Simulation summary

Compound & Symmetry & Theory & Result \\
\hline
Ca3Ni3PdO8 & R-3m & r2SCAN+U & dE_g/dP -15.1 meV/GPa; calculated V(dE_g/dV) 2.14 eV; calculated dE_g^dir/d ln V 1.88 eV; d(log moment)/d(log volume) -0.01; bulk modulus of elasticity 142 GPa \\
Sc4Pd3Au2 & C2/m & r²SCAN & DOS at the Fermi level 0.54 per eV per atom \\